Simulation summary

- InB3N2P2, freestanding sheet: N12-SX (remark: doubtful) conduction band minimum below the vacuum level 3.5 eV
- ScGeBiTe4, sheet, +0.75% biaxial strain in its plane: GGA-PBEsol (remark: doubtful) conduction band minimum below the vacuum level 4.9 eV
- USbAsO6, sheet, +1% biaxial strain in its plane: HSE (remark: doubtful) conduction band minimum below the vacuum level 3.2 eV
- SnZnSe2, freestanding sheet, isotropic in-plane strain of +2.4%: DFT-LDA (remark: doubtful) conduction band minimum below the vacuum level 4.8 eV
- SnGeS3, freestanding sheet, isotropic in-plane strain of +3%: DFT-LDA conduction band minimum below the vacuum level 4.0 eV
- Ge3S4Se2, freestanding sheet: GGA-PBEsol conduction band minimum below the vacuum level 5.7 eV